First-principles data

Crystal; Space group; Case; Functional; ΔEf [eV]
Cu3RhMg4; P4/mmm; neutral Cu monovacancy (site 1 of 3), pure-element reservoirs, 32-atom supercell; r2SCAN; 0.40